Task: estimate the SCAN result for PbHg2ZnTeS3 (Pmm2) (remark: doubtful: it includes the strain energy of another functional's geometry).
Answer: E_mix (ref. PbHg₂ZnTe₄ and PbHg₂ZnS₄, both Pmm2) -1.647 meV atom⁻¹